As$_{2}$Mg$_{3}$ (Ia$\bar{3}$, #206), hydrogen at an interstitial site ($\mathrm{H_{i}}$); hybrid DFT (HSE06); trap level E$_{t}$ − E$_{v}$ (-/+) 1.13 eV; trap depth E$_{c}$ − E$_{t}$ (-/+) 0.92 eV
YPt3P (P4mm); DFT (r2SCAN); calculated E$_{gap}$ with SO coupling 0.00 eV